Relaxed structures from a DFT study of Zr at the coincidence interface of Rh(111) with Ta-terminated WC-type TaN(0001)

They can include metastable forms and reference structures, such as a clean host or a free molecule. Learned potentials proposed many of the starting structures, and made any amorphous part.

A slab (N39Rh95Ta52Zr, net moment 3.3 μB), relaxed in r2SCAN with the first 42 atoms held:
187
Lattice="10.7495 0 0 -5.3747 9.3093 0 0 0 34.85" pbc="T T F"
N 0.803 2.876 13.643
N 3.677 3.555 13.647
N -1.272 5.027 13.647
N 1.627 5.719 13.626
N 4.501 6.427 13.643
N -0.423 7.855 13.643
N 2.477 8.576 13.647
N 10.725 0.002 13.669
N 2.876 0.699 13.669
N 5.783 1.403 13.678
N 8.663 2.167 13.678
N 6.561 4.279 13.678
N -3.345 7.148 13.669
Ta 4.581 0.181 15.133
Ta 7.5 0.917 15.143
Ta -0.427 1.738 15.133
Ta 2.408 2.373 15.134
Ta 5.281 3.034 15.143
Ta 8.224 3.897 15.143
Ta 0.376 4.587 15.11
Ta 3.234 5.202 15.11
Ta 6.103 5.931 15.133
Ta -1.661 6.716 15.134
Ta 1.272 7.369 15.11
Ta 4.135 8.069 15.134
Ta -3.747 8.822 15.115
Rh 1.627 5.719 17.247
Rh 1.612 1.021 17.314
Rh 0.365 3.272 17.317
Rh 3.107 3.513 17.302
Rh -1.023 5.542 17.302
Rh 4.377 5.85 17.317
Rh 0.139 8.036 17.317
Rh -2.434 8.082 17.314
Rh 2.798 8.104 17.302
Rh 5.704 8.055 17.314
Rh 9.627 0.943 17.37
Rh 4.24 1.18 17.37
Rh 7.139 5.726 17.37
Rh 6.875 1.106 17.512
Rh 8.373 3.261 17.512
Rh 5.757 3.482 17.512
Ta 4.521 0.229 6.504
Ta 7.415 0.946 6.505
Ta -0.44 1.661 6.504
Ta 2.454 2.377 6.503
Ta 5.349 3.093 6.505
Ta 8.241 3.809 6.505
Ta 0.386 4.525 6.5
Ta 3.282 5.241 6.5
Ta 6.175 5.957 6.504
Ta -1.681 6.674 6.503
Ta 1.214 7.391 6.5
Ta 4.108 8.107 6.503
Ta -3.748 8.822 6.505
N 2.868 0.705 7.97
N 5.762 1.422 7.971
N 8.656 2.139 7.971
N 0.8 2.854 7.968
N 3.695 3.569 7.968
N 6.588 4.287 7.971
N -1.269 5.003 7.968
N 1.627 5.719 7.964
N 4.522 6.436 7.968
N -3.335 7.152 7.97
N -0.441 7.868 7.968
N 2.455 8.585 7.968
N 5.349 9.301 7.97
Ta 4.522 0.228 9.37
Ta 7.417 0.946 9.371
Ta -0.44 1.663 9.37
Ta 2.455 2.376 9.367
Ta 5.348 3.092 9.371
Ta 8.241 3.81 9.371
Ta 0.386 4.526 9.363
Ta 3.281 5.241 9.363
Ta 6.174 5.958 9.37
Ta -1.682 6.674 9.367
Ta 1.215 7.391 9.363
Ta 4.109 8.107 9.367
Ta -3.748 8.822 9.37
N 2.87 0.704 10.811
N 5.765 1.421 10.812
N 8.655 2.143 10.812
N 0.8 2.855 10.804
N 3.696 3.566 10.805
N 6.585 4.285 10.812
N -1.272 5.005 10.805
N 1.627 5.719 10.796
N 4.521 6.435 10.804
N -3.337 7.151 10.811
N -0.44 7.867 10.804
N 2.458 8.588 10.805
N 5.349 9.303 10.81
Ta 2.456 2.373 12.246
Ta 0.384 4.53 12.235
Ta 3.279 5.237 12.235
Ta -1.685 6.675 12.246
Ta 1.219 7.391 12.235
Ta 4.111 8.11 12.246
Ta 4.528 0.224 12.25
Ta 7.423 0.948 12.256
Ta -0.439 1.67 12.25
Ta 5.347 3.086 12.256
Ta 8.236 3.815 12.256
Ta 6.167 5.955 12.25
Ta -3.748 8.822 12.251
Rh 0.278 0.277 19.591
Rh 2.966 0.302 19.591
Rh 5.602 0.265 19.639
Rh 8.291 0.277 19.633
Rh -1.008 2.58 19.639
Rh 1.67 2.637 19.598
Rh 4.334 2.672 19.632
Rh -2.363 4.901 19.633
Rh 0.315 4.921 19.6
Rh 2.977 4.982 19.599
Rh 5.667 5.007 19.639
Rh -1.061 7.226 19.599
Rh -3.731 7.272 19.591
Rh 1.593 7.257 19.599
Rh 4.278 7.297 19.598
Rh 7.004 2.617 19.715
Rh 0.309 1.827 21.8
Rh 2.977 1.844 21.801
Rh 5.649 1.843 21.83
Rh 8.352 1.83 21.83
Rh -1.036 4.149 21.809
Rh 1.646 4.167 21.797
Rh 4.322 4.196 21.808
Rh 7.012 4.178 21.83
Rh -2.401 6.492 21.801
Rh 0.276 6.483 21.798
Rh 2.966 6.511 21.797
Rh 5.661 6.523 21.801
Rh -3.745 8.823 21.802
Rh -1.082 8.81 21.801
Rh 1.602 8.815 21.809
Rh 4.313 8.825 21.801
Rh 1.635 1.06 24.023
Rh 4.322 1.063 23.983
Rh 7.004 1.061 24.007
Rh 9.694 1.07 23.984
Rh 0.297 3.388 24.008
Rh 2.976 3.391 24.006
Rh 5.659 3.397 24.008
Rh 8.355 3.394 24.008
Rh -1.057 5.721 24.006
Rh 1.632 5.72 24.001
Rh 4.318 5.731 24.008
Rh 7.003 5.718 23.983
Rh -2.407 8.047 24.023
Rh 0.28 8.042 24.009
Rh 2.976 8.049 24.005
Rh 5.666 8.054 24.024
Rh 0.301 0.284 26.243
Rh 2.962 0.282 26.242
Rh 5.655 0.297 26.17
Rh 8.354 0.299 26.169
Rh -1.06 2.61 26.17
Rh 1.634 2.603 26.198
Rh 4.322 2.609 26.169
Rh 7.005 2.618 26.191
Rh -2.411 4.947 26.169
Rh 0.282 4.942 26.187
Rh 2.979 4.943 26.187
Rh 5.669 4.947 26.17
Rh -3.746 7.288 26.243
Rh -1.072 7.277 26.198
Rh 1.63 7.277 26.188
Rh 4.329 7.283 26.198
Rh 5.658 1.835 28.334
Rh 8.362 1.84 28.333
Rh 1.636 4.174 28.341
Rh 7.008 4.178 28.333
Rh 0.294 6.492 28.342
Rh 2.974 6.497 28.342
Rh 0.285 1.896 28.353
Rh 2.985 1.889 28.355
Rh -1.058 4.167 28.355
Rh 4.326 4.167 28.354
Rh -2.36 6.465 28.354
Rh 5.623 6.466 28.355
Rh -1.006 8.803 28.353
Rh 1.633 8.829 28.354
Rh 4.276 8.807 28.356
Zr -3.742 8.824 28.582

A slab (N39Rh96Ta52Zr, net moment 2.1 μB), relaxed in r2SCAN with the first 42 atoms held:
188
Lattice="10.7495 0 0 -5.3747 9.3093 0 0 0 34.85" pbc="T T F"
N 0.803 2.876 13.643
N 3.677 3.555 13.647
N -1.272 5.027 13.647
N 1.627 5.719 13.626
N 4.501 6.427 13.643
N -0.423 7.855 13.643
N 2.477 8.576 13.647
N 10.725 0.002 13.669
N 2.876 0.699 13.669
N 5.783 1.403 13.678
N 8.663 2.167 13.678
N 6.561 4.279 13.678
N -3.345 7.148 13.669
Ta 4.581 0.181 15.133
Ta 7.5 0.917 15.143
Ta -0.427 1.738 15.133
Ta 2.408 2.373 15.134
Ta 5.281 3.034 15.143
Ta 8.224 3.897 15.143
Ta 0.376 4.587 15.11
Ta 3.234 5.202 15.11
Ta 6.103 5.931 15.133
Ta -1.661 6.716 15.134
Ta 1.272 7.369 15.11
Ta 4.135 8.069 15.134
Ta -3.747 8.822 15.115
Rh 1.627 5.719 17.247
Rh 1.612 1.021 17.314
Rh 0.365 3.272 17.317
Rh 3.107 3.513 17.302
Rh -1.023 5.542 17.302
Rh 4.377 5.85 17.317
Rh 0.139 8.036 17.317
Rh -2.434 8.082 17.314
Rh 2.798 8.104 17.302
Rh 5.704 8.055 17.314
Rh 9.627 0.943 17.37
Rh 4.24 1.18 17.37
Rh 7.139 5.726 17.37
Rh 6.875 1.106 17.512
Rh 8.373 3.261 17.512
Rh 5.757 3.482 17.512
Zr 5.763 7.624 4.34
Ta 4.518 0.232 6.5
Ta 7.415 0.941 6.5
Ta -0.44 1.666 6.481
Ta 2.456 2.384 6.497
Ta 5.353 3.094 6.5
Ta 8.248 3.804 6.5
Ta 0.386 4.525 6.492
Ta 3.277 5.239 6.478
Ta 6.185 5.923 6.533
Ta -1.677 6.67 6.48
Ta 1.206 7.387 6.495
Ta 4.075 8.115 6.531
Ta -3.723 8.846 6.533
N 2.89 0.724 7.98
N 5.762 1.422 7.967
N 8.658 2.141 7.963
N 0.8 2.856 7.959
N 3.693 3.569 7.96
N 6.594 4.257 7.981
N -1.267 5.002 7.96
N 1.626 5.718 7.956
N 4.52 6.433 7.961
N -3.332 7.15 7.964
N -0.44 7.865 7.96
N 2.427 8.594 7.978
N 5.348 9.303 7.964
Ta 4.524 0.229 9.371
Ta 7.416 0.947 9.372
Ta -0.438 1.661 9.365
Ta 2.455 2.379 9.367
Ta 5.349 3.09 9.372
Ta 8.243 3.808 9.371
Ta 0.386 4.526 9.361
Ta 3.282 5.242 9.358
Ta 6.174 5.955 9.377
Ta -1.683 6.674 9.362
Ta 1.212 7.389 9.363
Ta 4.107 8.108 9.375
Ta -3.746 8.823 9.378
N 2.871 0.706 10.812
N 5.765 1.421 10.812
N 8.657 2.142 10.811
N 0.8 2.855 10.803
N 3.695 3.567 10.804
N 6.586 4.283 10.814
N -1.272 5.005 10.803
N 1.627 5.718 10.794
N 4.52 6.435 10.805
N -3.336 7.15 10.811
N -0.441 7.866 10.803
N 2.456 8.587 10.807
N 5.349 9.304 10.811
Ta -0.438 1.67 12.249
Ta 2.456 2.374 12.246
Ta 0.384 4.53 12.234
Ta 3.278 5.237 12.234
Ta -1.685 6.675 12.245
Ta 1.218 7.39 12.235
Ta 4.111 8.11 12.247
Ta 4.528 0.224 12.25
Ta 7.423 0.948 12.256
Ta 5.347 3.086 12.256
Ta 8.237 3.814 12.256
Ta 6.167 5.954 12.251
Ta -3.747 8.823 12.251
Rh 0.281 0.28 19.592
Rh 2.97 0.305 19.591
Rh 5.608 0.269 19.641
Rh 8.295 0.281 19.634
Rh -1.006 2.583 19.639
Rh 1.674 2.639 19.599
Rh 4.339 2.674 19.634
Rh -2.359 4.903 19.634
Rh 0.32 4.924 19.601
Rh 2.982 4.985 19.601
Rh 5.673 5.007 19.64
Rh -1.057 7.229 19.602
Rh -3.727 7.273 19.592
Rh 1.597 7.26 19.602
Rh 4.283 7.3 19.6
Rh 7.008 2.619 19.704
Rh 0.311 1.832 21.802
Rh 2.986 1.848 21.803
Rh 5.656 1.848 21.83
Rh 8.358 1.834 21.829
Rh -1.033 4.152 21.812
Rh 1.652 4.17 21.799
Rh 4.333 4.198 21.812
Rh 7.019 4.181 21.83
Rh -2.395 6.493 21.803
Rh 0.283 6.488 21.799
Rh 2.975 6.514 21.799
Rh 5.67 6.523 21.802
Rh -3.739 8.827 21.792
Rh -1.073 8.818 21.803
Rh 1.609 8.822 21.812
Rh 4.317 8.831 21.802
Rh 1.644 1.07 24.012
Rh 4.322 1.064 24.011
Rh 7.013 1.067 24.013
Rh 9.711 1.07 24.01
Rh 0.305 3.398 24.007
Rh 2.986 3.4 24.005
Rh 5.669 3.402 24.014
Rh 8.364 3.398 24.013
Rh -1.047 5.723 24.005
Rh 1.64 5.726 23.998
Rh 4.324 5.733 24.007
Rh 7.012 5.733 24.011
Rh 0.292 8.046 24.008
Rh -2.394 8.05 24.012
Rh 2.981 8.054 24.005
Rh 5.671 8.057 24.012
Rh 0.298 0.297 26.194
Rh 2.983 0.294 26.194
Rh 5.67 0.295 26.188
Rh 8.36 0.296 26.187
Rh -1.046 2.623 26.187
Rh 1.643 2.623 26.19
Rh 4.326 2.622 26.187
Rh 7.015 2.624 26.187
Rh -2.392 4.953 26.187
Rh 0.297 4.95 26.187
Rh 2.983 4.952 26.187
Rh 5.67 4.953 26.188
Rh -3.737 7.28 26.194
Rh -1.05 7.276 26.19
Rh 1.638 7.277 26.187
Rh 4.326 7.281 26.189
Rh 2.991 1.847 28.345
Rh 5.676 1.847 28.342
Rh 8.364 1.849 28.341
Rh 0.302 1.85 28.344
Rh -1.042 4.175 28.341
Rh 1.647 4.176 28.34
Rh 4.333 4.176 28.341
Rh 7.018 4.176 28.341
Rh -2.388 6.502 28.345
Rh 0.3 6.501 28.34
Rh 2.987 6.504 28.34
Rh 5.673 6.503 28.345
Rh -3.731 8.831 28.349
Rh -1.042 8.828 28.345
Rh 1.644 8.83 28.341
Rh 4.331 8.833 28.345
